Relaxed structures from a DFT study of Si on P's site in Ga3AlP4 (P-43m)

They can include metastable forms and reference structures, such as a clean host or a free molecule. Learned potentials proposed many of the starting structures, and made any amorphous part.

A periodic cell (Al6Ga18P23Si, charge -1), relaxed in r2SCAN:
48
Lattice="-5.4595 -5.4595 5.4595 -5.4595 5.4595 5.4595 -5.4595 0 -10.9189" pbc="T T T"
P -9.534 -1.341 -6.842
P -6.828 1.383 -6.827
Al -10.914 -0.007 -5.461
Al -5.456 0.008 -5.482
Ga -8.185 2.728 -5.456
Ga -8.2 -2.731 -5.447
Si -9.559 -4.102 -4.106
P -12.29 -1.346 -4.082
P -6.807 -1.342 -4.109
P -9.552 1.366 -4.098
Ga -2.734 0.002 -2.751
Ga -10.895 -2.731 -2.744
Ga -5.476 -2.722 -2.729
Ga -13.647 0.012 -2.716
Ga -8.189 -0.007 -2.733
Ga -10.912 2.729 -2.734
P -4.091 -1.368 -1.373
P -12.273 1.383 -1.366
P -6.821 1.364 -1.368
P -9.54 4.079 -1.355
P -9.564 -1.34 -1.349
Ga -8.183 -2.718 -0.015
Al -10.93 0.009 0.012
Al -5.454 -0.002 -0.011
Ga -8.2 2.712 0.006
P -9.546 -4.094 1.342
P -4.084 1.363 1.337
P -12.275 -1.374 1.379
P -6.82 -1.357 1.363
P -9.562 1.363 1.384
P -6.824 4.079 1.361
Ga -10.908 -2.739 2.718
Ga -5.455 -2.716 2.74
Ga -13.66 0.013 2.722
Ga -8.189 -0.002 2.734
Ga -2.715 0.013 2.713
Ga -5.445 2.712 2.714
P -6.836 -4.102 4.072
P -9.554 -1.368 4.096
P -12.27 1.356 4.109
P -6.821 1.364 4.093
P -4.097 4.073 4.075
Al -5.472 5.438 5.435
Ga -8.168 -2.72 5.455
Al -10.917 -0.001 5.47
Ga -8.201 2.715 5.465
P -9.565 1.361 6.837
P -6.835 4.076 6.809

A periodic cell (Al6Ga18P23Si, charge +1, atomic moments summing to 1 μB), relaxed in r2SCAN with forces of up to 0.16 eV/Å left:
48
Lattice="-5.4595 -5.4595 5.4595 -5.4595 5.4595 5.4595 -5.4595 0 -10.9189" pbc="T T T"
P -6.839 -1.366 -9.534
P -9.552 -1.38 -6.816
P -6.869 1.365 -6.786
Ga -8.104 -2.744 -5.517
Al -10.918 -0.015 -5.45
Al -5.458 0.014 -5.461
Ga -8.216 2.731 -5.437
Si -9.546 -4.052 -4.074
P -6.812 -1.367 -4.098
P -9.555 1.354 -4.097
Ga -10.891 2.732 -2.755
Ga -10.996 -2.745 -2.695
Ga -8.195 -0.015 -2.741
Ga -2.735 -0.008 -2.743
Ga -5.448 2.717 -2.728
P -6.804 -4.066 -1.356
P -15.005 -1.358 -1.371
P -9.557 -1.375 -1.374
P -4.088 -1.355 -1.361
P -12.239 1.357 -1.407
P -6.832 1.361 -1.381
P -9.559 4.106 -1.37
Ga -8.19 -2.718 0
Al -10.904 0.003 -0.008
Al -5.463 0.007 -0.004
Ga -8.176 2.724 -0.001
P -12.26 -1.377 1.346
P -9.545 -4.09 1.356
P -6.826 -1.355 1.361
P -9.553 1.369 1.362
P -4.093 1.364 1.36
P -6.817 4.099 1.361
Ga -5.46 -2.716 2.719
Ga -8.186 0.009 2.725
Ga -2.74 0.009 2.737
Ga -10.895 2.744 2.727
Ga -5.465 2.72 2.721
Ga -13.553 -0.052 2.777
P -6.844 -4.065 4.076
P -9.554 -1.36 4.084
P -6.814 1.362 4.101
Al -5.545 5.405 5.385
Ga -8.204 -2.715 5.461
Al -10.905 -0.004 5.46
Ga -8.189 2.724 5.451
P -6.843 -1.36 6.829
P -9.56 1.38 6.823
Ga -8.196 0.016 8.178

A periodic cell (Al6Ga18P23Si, atomic moments summing to 0.5 μB), relaxed in r2SCAN with forces of up to 0.20 eV/Å left:
48
Lattice="-5.4595 -5.4595 5.4595 -5.4595 5.4595 5.4595 -5.4595 0 -10.9189" pbc="T T T"
Ga -8.18 0.023 -8.195
P -6.827 1.379 -6.821
Ga -8.182 -2.707 -5.485
Al -5.441 0.015 -5.471
Ga -8.181 2.711 -5.448
Si -9.516 -4.047 -4.07
P -6.807 -1.339 -4.113
P -9.551 1.36 -4.097
P -12.297 4.073 -4.078
Ga -10.956 -2.715 -2.747
Ga -5.47 -2.717 -2.736
Ga -8.186 -0.007 -2.735
Ga -2.719 -0.006 -2.732
Ga -10.903 2.712 -2.726
Ga -5.44 2.706 -2.733
P -14.992 -1.374 -1.367
P -9.564 -1.351 -1.365
P -4.091 -1.365 -1.368
P -12.276 1.379 -1.373
P -6.819 1.358 -1.365
P -9.549 4.066 -1.344
Ga -8.186 -2.721 -0.02
Al -10.928 0.008 0.003
Al -5.452 0.001 -0.001
Ga -8.19 2.707 0.013
P -4.082 1.373 1.348
P -9.525 -4.093 1.355
P -12.255 -1.397 1.364
P -6.826 -1.358 1.358
P -9.564 1.362 1.378
P -6.818 4.087 1.365
Ga -5.453 -2.709 2.728
Ga -13.654 -0.077 2.712
Ga -8.195 -0.002 2.727
Ga -5.452 2.721 2.723
P -6.811 -4.079 4.103
P -9.556 -1.365 4.091
P -4.085 -1.333 4.07
P -12.299 1.358 4.072
P -6.824 1.368 4.09
Al -10.928 -0.002 5.45
Al -5.498 5.389 5.436
Ga -8.185 -2.708 5.461
Al -5.457 0.001 5.455
Ga -8.198 2.716 5.459
P -6.849 -1.327 6.827
P -9.58 1.367 6.822
Ga -8.195 0.029 8.192

A periodic cell (Al12Ga36P47Si, charge -1), relaxed in r2SCAN:
96
Lattice="5.4595 10.9189 5.4595 5.4595 5.4595 -10.9189 -5.4595 10.9189 -5.4595" pbc="T T T"
Ga 2.718 16.399 -13.658
Ga 0.003 13.666 -13.643
P 1.381 15.01 -12.271
Ga 2.745 8.194 -10.915
Al 0.006 10.922 -10.917
Ga 2.73 13.645 -10.916
Al -0.001 16.378 -10.932
Ga 2.731 19.113 -10.931
P 1.365 12.29 -9.558
P -1.362 15.021 -9.555
P 4.097 15.019 -9.554
P 1.364 17.748 -9.562
P 4.093 20.48 -9.555
P 4.083 9.571 -9.536
Ga 2.742 5.468 -8.183
Ga 0.002 8.192 -8.188
Ga 5.473 8.183 -8.193
Ga -2.725 10.927 -8.176
Ga 2.722 10.928 -8.191
Ga 0.003 13.647 -8.197
Ga 5.461 13.649 -8.189
Ga 2.731 16.385 -8.191
Ga 5.461 19.114 -8.19
Ga 2.731 21.844 -8.187
P 4.086 6.842 -6.808
P 1.364 9.561 -6.822
P 6.814 9.577 -6.807
P -1.348 12.301 -6.833
P 4.096 12.288 -6.819
P 1.367 15.018 -6.83
P 6.824 15.017 -6.824
P 4.102 17.747 -6.822
P 1.366 20.479 -6.823
P 6.827 20.476 -6.824
P 4.099 23.206 -6.822
Ga 2.731 2.733 -5.456
Al 0.001 5.463 -5.453
Ga -2.725 8.206 -5.456
Ga 2.721 8.188 -5.456
Al -0.013 10.918 -5.459
Ga 8.182 13.642 -5.453
Ga 2.728 13.651 -5.457
Al 0.01 16.383 -5.459
Al 5.466 16.381 -5.454
Ga 2.737 19.114 -5.458
Al 5.459 10.923 -5.448
Ga -2.735 13.643 -5.447
P 1.361 6.831 -4.095
P -1.354 9.551 -4.078
P 4.088 9.558 -4.092
Si -4.1 12.29 -4.101
P 1.356 12.289 -4.096
P 6.812 12.287 -4.087
P -1.349 15.037 -4.106
P 4.095 15.019 -4.093
P 9.535 15.003 -4.101
P 1.372 17.747 -4.106
P 6.828 17.749 -4.095
P 4.097 20.482 -4.095
Ga 0.005 2.735 -2.713
Ga -2.728 5.467 -2.728
Ga 2.728 5.469 -2.738
Ga 0.002 8.186 -2.73
Ga 5.462 8.191 -2.731
Ga 2.727 10.927 -2.729
Ga -0.013 13.655 -2.728
Ga 5.461 13.654 -2.722
Ga -2.727 16.371 -2.727
Ga 2.731 16.385 -2.728
Ga 0.005 19.101 -2.736
P 1.383 4.113 -1.376
P -1.357 6.824 -1.358
P 4.1 6.829 -1.364
P 1.365 9.56 -1.363
P 4.096 12.288 -1.358
P 1.364 15.021 -1.367
P 6.823 15.022 -1.362
P -1.363 17.744 -1.362
P 4.097 17.747 -1.361
P 1.359 20.461 -1.385
P -1.35 12.28 -1.35
Al 0 5.443 0.002
Ga 2.729 8.19 0.002
Al 0.003 10.928 0.004
Al 5.463 10.922 0.007
Ga 2.728 13.656 0.003
Al 0.004 16.384 0.005
P 1.363 6.822 1.362
P 4.094 9.558 1.365
P 1.361 12.29 1.361
P 6.823 12.288 1.368
P 4.096 15.016 1.369
P 1.365 17.755 1.365
Ga 2.726 10.931 2.727
P 4.085 12.277 4.085
Al 5.451 10.904 5.45

A periodic cell (Al12Ga36P47Si, atomic moments summing to 0.6 μB), relaxed in r2SCAN with forces of up to 0.14 eV/Å left:
96
Lattice="5.4595 10.9189 5.4595 5.4595 5.4595 -10.9189 -5.4595 10.9189 -5.4595" pbc="T T T"
Ga 2.729 10.924 -13.648
Ga -0.001 13.655 -13.65
Ga 2.729 16.387 -13.645
P 1.373 14.998 -12.273
Ga 2.732 8.194 -10.918
Al -0.002 10.92 -10.917
Ga 2.729 13.648 -10.914
Al 0.01 16.376 -10.927
Ga 2.735 19.11 -10.922
P 4.084 9.573 -9.551
P 1.358 12.284 -9.551
P -1.362 15.017 -9.556
P 4.095 15.013 -9.552
P 1.365 17.744 -9.557
P 4.092 20.477 -9.553
Ga 2.733 5.465 -8.193
Ga -0.003 8.192 -8.187
Ga 5.464 8.241 -8.183
Ga -2.738 10.924 -8.178
Ga 2.718 10.934 -8.182
Ga 5.46 13.649 -8.188
Ga -0.006 13.653 -8.185
Ga 2.729 16.38 -8.19
Ga 0.005 19.109 -8.189
Ga 5.46 19.112 -8.19
Ga 2.729 21.842 -8.187
P 4.107 6.831 -6.833
P 1.363 9.558 -6.824
P 6.829 9.576 -6.808
P -1.373 12.29 -6.814
P 4.096 12.283 -6.823
P 1.366 15.011 -6.825
P 6.823 15.011 -6.827
P 4.097 17.743 -6.827
P 9.537 17.742 -6.839
P 1.364 20.476 -6.823
P 6.823 20.477 -6.824
P 4.095 23.204 -6.821
Ga 2.73 2.732 -5.459
Al -0.002 5.46 -5.46
Ga -2.732 8.198 -5.46
Ga 2.729 8.197 -5.462
Ga 2.729 13.649 -5.456
Ga 8.178 13.638 -5.455
Al 0.016 16.392 -5.463
Al 5.462 16.379 -5.461
Al 10.883 16.354 -5.476
Ga 2.736 19.115 -5.46
Al -0.009 10.921 -5.45
Al 5.455 10.928 -5.448
Ga -2.731 13.7 -5.433
P 1.37 6.822 -4.103
P -1.353 9.539 -4.089
P 4.096 9.551 -4.095
Si -4.09 12.265 -4.105
P 1.364 12.284 -4.095
P 6.814 12.283 -4.087
P -1.341 15.042 -4.092
P 4.097 15.014 -4.097
P 9.528 14.994 -4.097
P 1.376 17.745 -4.104
P 6.821 17.749 -4.097
P 4.093 20.479 -4.09
Ga -0.001 2.734 -2.723
Ga 2.735 5.469 -2.738
Ga 0.006 8.189 -2.732
Ga 2.731 10.922 -2.728
Ga -0.005 13.649 -2.725
Ga 5.459 13.654 -2.723
Ga -2.724 16.388 -2.723
Ga 2.731 16.381 -2.73
Ga 0.006 19.101 -2.735
P 1.37 4.114 -1.376
P -1.363 6.825 -1.365
P 4.098 6.825 -1.366
P 1.369 9.553 -1.367
P -1.353 12.274 -1.353
P 4.096 12.285 -1.361
P 1.364 15.017 -1.368
P 6.827 15.02 -1.365
P -1.362 17.747 -1.363
P 4.096 17.742 -1.365
P 1.36 20.457 -1.382
Al 0.001 5.466 -0.003
Ga 2.733 8.189 0
Al 0.006 10.919 0.004
Al 5.46 10.918 0.007
Ga 2.728 13.654 0.001
Al 0.001 16.382 0.002
P 1.366 6.825 1.365
P 4.094 9.551 1.365
P 1.362 12.285 1.361
P 6.823 12.29 1.367
P 4.093 15.018 1.365
P 1.364 17.746 1.363
Ga 2.725 10.924 2.725

A periodic cell (Al6Ga18P23Si, charge +1, net moment 2 μB), relaxed in HSE06:
48
Lattice="-5.4595 -5.4595 5.4595 -5.4595 5.4595 5.4595 -5.4595 0 -10.9189" pbc="T T T"
P -6.838 -1.368 -9.53
P -9.565 -1.382 -6.811
P -6.871 1.358 -6.787
Ga -8.085 -2.73 -5.533
Al -5.463 0.015 -5.459
Ga -8.213 2.726 -5.439
Si -9.547 -4.026 -4.061
P -6.811 -1.367 -4.091
P -9.555 1.352 -4.099
Ga -10.894 2.726 -2.756
Ga -11.017 -2.727 -2.682
Ga -8.191 -0.007 -2.735
Ga -2.732 -0.005 -2.74
Ga -5.444 2.716 -2.725
P -6.808 -4.063 -1.36
P -15 -1.36 -1.37
P -9.551 -1.377 -1.374
P -4.087 -1.354 -1.363
P -12.236 1.349 -1.406
P -6.821 1.36 -1.375
P -9.57 4.109 -1.373
Ga -8.19 -2.72 0.005
Al -10.894 0.003 -0.011
Al -5.458 0.006 -0.003
Ga -8.172 2.728 -0.007
P -12.249 -1.384 1.335
P -9.548 -4.095 1.357
P -6.823 -1.352 1.358
P -9.548 1.373 1.356
P -4.097 1.364 1.366
P -6.82 4.101 1.36
Ga -5.461 -2.719 2.713
Ga -8.188 0.006 2.724
Ga -2.746 0.004 2.74
Ga -10.89 2.742 2.726
Ga -5.47 2.724 2.723
Ga -13.529 -0.079 2.785
P -6.836 -4.063 4.083
P -9.558 -1.356 4.09
P -6.82 1.363 4.097
Ga -8.19 2.725 5.449
Al -5.556 5.386 5.374
Ga -8.209 -2.718 5.461
Al -10.912 -0.002 5.46
Al -5.466 -0.006 5.466
P -6.848 -1.356 6.82
P -9.562 1.376 6.819
Ga -8.195 0.015 8.174

A periodic cell (Al6Ga18P23Si, net moment 1 μB), relaxed in HSE06 with forces of up to 0.12 eV/Å left:
48
Lattice="-5.4595 -5.4595 5.4595 -5.4595 5.4595 5.4595 -5.4595 0 -10.9189" pbc="T T T"
P -6.835 -1.381 -9.531
P -6.833 1.368 -6.811
Ga -8.172 -2.705 -5.505
Al -5.443 0.007 -5.465
Ga -8.182 2.714 -5.446
Si -9.497 -4.028 -4.052
P -6.81 -1.349 -4.108
P -9.55 1.36 -4.097
Ga -10.978 -2.713 -2.738
Ga -5.463 -2.724 -2.739
Ga -8.184 -0.006 -2.735
Ga -2.72 -0.008 -2.728
Ga -10.9 2.714 -2.726
Ga -5.439 2.709 -2.73
P -14.992 -1.366 -1.362
P -9.561 -1.361 -1.372
P -4.098 -1.362 -1.364
P -12.268 1.369 -1.382
P -6.818 1.359 -1.365
P -9.549 4.065 -1.34
Ga -8.188 -2.727 -0.017
Al -10.924 0 -0.004
Al -5.457 0.005 0.001
Ga -8.186 2.71 0.014
P -9.531 -4.099 1.36
P -12.249 -1.399 1.36
P -6.826 -1.36 1.354
P -9.561 1.355 1.368
P -4.091 1.375 1.354
P -6.816 4.095 1.362
Ga -5.452 -2.709 2.722
Ga -13.645 -0.086 2.718
Ga -8.191 -0.001 2.725
Ga -2.729 0.023 2.727
Ga -5.458 2.73 2.727
P -6.813 -4.072 4.103
P -9.555 -1.361 4.09
P -4.092 -1.335 4.072
P -12.296 1.36 4.073
P -6.822 1.367 4.092
Al -10.926 0.002 5.447
Al -5.514 5.387 5.426
Ga -8.193 -2.709 5.463
Al -5.456 0.005 5.455
Ga -8.195 2.724 5.454
P -6.848 -1.328 6.818
P -9.574 1.369 6.817
Ga -8.194 0.026 8.185

A periodic cell (Al6Ga18P23Si, charge -1), relaxed in HSE06:
48
Lattice="-5.4595 -5.4595 5.4595 -5.4595 5.4595 5.4595 -5.4595 0 -10.9189" pbc="T T T"
P -9.534 -1.341 -6.842
P -6.828 1.383 -6.827
Al -10.914 -0.007 -5.461
Al -5.456 0.008 -5.482
Ga -8.185 2.728 -5.456
Ga -8.2 -2.731 -5.447
Si -9.559 -4.102 -4.106
P -12.29 -1.346 -4.082
P -6.807 -1.342 -4.109
P -9.552 1.366 -4.098
Ga -2.734 0.002 -2.751
Ga -10.895 -2.731 -2.744
Ga -5.476 -2.722 -2.729
Ga -13.647 0.012 -2.716
Ga -8.189 -0.007 -2.733
Ga -10.912 2.729 -2.734
P -4.091 -1.368 -1.373
P -12.273 1.383 -1.366
P -6.821 1.364 -1.368
P -9.54 4.079 -1.355
P -9.564 -1.34 -1.349
Ga -8.183 -2.718 -0.015
Al -10.93 0.009 0.012
Al -5.454 -0.002 -0.011
Ga -8.2 2.712 0.006
P -9.546 -4.094 1.342
P -4.084 1.363 1.337
P -12.275 -1.374 1.379
P -6.82 -1.357 1.363
P -9.562 1.363 1.384
P -6.824 4.079 1.361
Ga -10.908 -2.739 2.718
Ga -5.455 -2.716 2.74
Ga -13.66 0.013 2.722
Ga -8.189 -0.002 2.734
Ga -2.715 0.013 2.713
Ga -5.445 2.712 2.714
P -6.836 -4.102 4.072
P -9.554 -1.368 4.096
P -12.27 1.356 4.109
P -6.821 1.364 4.093
P -4.097 4.073 4.075
Al -5.472 5.438 5.435
Ga -8.168 -2.72 5.455
Al -10.917 -0.001 5.47
Ga -8.201 2.715 5.465
P -9.565 1.361 6.837
P -6.835 4.076 6.809

A periodic cell (Al6Ga18P23Si, charge +1, net moment 2 μB), relaxed in DD-RSH-CAM:
48
Lattice="-5.4595 -5.4595 5.4595 -5.4595 5.4595 5.4595 -5.4595 0 -10.9189" pbc="T T T"
P -6.837 -1.365 -9.532
P -9.568 -1.382 -6.806
P -6.871 1.353 -6.781
Ga -8.082 -2.733 -5.532
Al -5.463 0.016 -5.458
Ga -8.215 2.727 -5.438
Si -9.556 -4.036 -4.07
P -6.806 -1.363 -4.094
P -9.558 1.347 -4.101
Ga -10.892 2.727 -2.756
Ga -11.019 -2.729 -2.68
Ga -8.19 -0.008 -2.735
Ga -2.733 -0.006 -2.741
Ga -5.445 2.717 -2.725
P -6.802 -4.066 -1.354
P -15.003 -1.356 -1.368
P -9.553 -1.374 -1.371
P -4.089 -1.351 -1.359
P -12.23 1.344 -1.406
P -6.82 1.358 -1.372
P -9.572 4.115 -1.371
Ga -8.19 -2.719 0.005
Al -10.893 0.003 -0.011
Al -5.458 0.006 -0.003
Ga -8.173 2.729 -0.009
P -12.246 -1.38 1.331
P -9.55 -4.096 1.354
P -6.82 -1.348 1.356
P -9.551 1.371 1.354
P -4.099 1.36 1.363
P -6.817 4.104 1.358
Ga -5.461 -2.718 2.713
Ga -8.189 0.007 2.724
Ga -2.747 0.002 2.742
Ga -10.891 2.743 2.727
Ga -5.469 2.723 2.722
Ga -13.528 -0.074 2.784
P -6.834 -4.064 4.084
P -9.561 -1.353 4.092
P -6.817 1.36 4.1
Ga -8.19 2.724 5.449
Al -5.559 5.385 5.372
Ga -8.21 -2.718 5.46
Al -10.911 -0.003 5.461
Al -5.466 -0.007 5.467
P -6.845 -1.354 6.817
P -9.564 1.373 6.817
Ga -8.194 0.015 8.174

A periodic cell (Al6Ga18P23Si, net moment 1 μB), relaxed in DD-RSH-CAM with forces of up to 0.10 eV/Å left:
48
Lattice="-5.4595 -5.4595 5.4595 -5.4595 5.4595 5.4595 -5.4595 0 -10.9189" pbc="T T T"
P -6.829 1.366 -6.808
Ga -8.17 -2.701 -5.503
Al -5.442 0.01 -5.465
Ga -8.182 2.714 -5.446
Si -9.504 -4.035 -4.06
P -6.805 -1.342 -4.111
P -9.553 1.357 -4.1
P -12.295 4.078 -4.074
Ga -10.978 -2.71 -2.738
Ga -5.464 -2.723 -2.738
Ga -8.185 -0.007 -2.735
Ga -2.719 -0.008 -2.728
Ga -10.9 2.714 -2.727
Ga -5.438 2.707 -2.73
P -14.995 -1.364 -1.36
P -9.564 -1.356 -1.368
P -4.1 -1.36 -1.361
P -12.266 1.367 -1.378
P -6.816 1.356 -1.362
P -9.553 4.067 -1.336
Ga -8.188 -2.726 -0.018
Al -10.924 0.002 -0.003
Al -5.457 0.004 0
Ga -8.186 2.709 0.015
P -4.092 1.372 1.35
P -9.531 -4.101 1.357
P -12.244 -1.398 1.356
P -6.824 -1.357 1.352
P -9.565 1.353 1.368
P -6.813 4.097 1.36
Ga -5.453 -2.709 2.723
Ga -13.644 -0.09 2.718
Ga -8.191 -0.001 2.725
Ga -2.728 0.024 2.727
Ga -5.457 2.728 2.725
P -6.808 -4.076 4.108
P -9.558 -1.358 4.092
P -4.094 -1.331 4.074
P -12.295 1.356 4.074
P -6.819 1.365 4.094
Al -10.927 0.002 5.446
Al -5.513 5.383 5.429
Ga -8.192 -2.708 5.462
Al -5.456 0.005 5.455
Ga -8.197 2.721 5.454
P -6.847 -1.322 6.815
P -9.58 1.365 6.814
Ga -8.195 0.027 8.186

A periodic cell (Al6Ga18P23Si, charge -1), relaxed in DD-RSH-CAM:
48
Lattice="-5.4595 -5.4595 5.4595 -5.4595 5.4595 5.4595 -5.4595 0 -10.9189" pbc="T T T"
P -9.54 -1.335 -6.835
P -6.823 1.377 -6.823
Al -10.914 -0.006 -5.46
Al -5.456 0.009 -5.481
Ga -8.185 2.727 -5.456
Ga -8.2 -2.731 -5.447
Si -9.564 -4.108 -4.111
P -12.285 -1.34 -4.088
P -6.801 -1.337 -4.115
P -9.557 1.36 -4.103
Ga -2.734 0.001 -2.751
Ga -10.895 -2.73 -2.744
Ga -5.476 -2.722 -2.729
Ga -13.647 0.011 -2.716
Ga -8.189 -0.008 -2.734
Ga -10.912 2.729 -2.734
P -4.097 -1.362 -1.366
P -12.267 1.377 -1.361
P -6.815 1.358 -1.363
P -9.57 -1.334 -1.342
P -9.546 4.085 -1.348
Ga -8.183 -2.718 -0.016
Al -10.93 0.01 0.013
Al -5.455 -0.001 -0.011
Ga -8.2 2.712 0.006
P -9.551 -4.099 1.337
P -4.089 1.357 1.332
P -12.269 -1.369 1.373
P -6.814 -1.352 1.357
P -9.567 1.357 1.379
P -6.818 4.084 1.355
Ga -10.908 -2.739 2.717
Ga -5.455 -2.716 2.74
Ga -13.66 0.012 2.722
Ga -8.189 -0.003 2.734
Ga -2.715 0.012 2.713
Ga -5.445 2.712 2.713
P -6.83 -4.108 4.077
P -9.56 -1.362 4.103
P -12.264 1.351 4.114
P -6.815 1.358 4.098
P -4.103 4.079 4.082
Al -5.472 5.439 5.436
Ga -8.168 -2.72 5.455
Al -10.918 -0.001 5.47
Ga -8.201 2.715 5.464
P -9.57 1.356 6.832
P -6.829 4.081 6.803
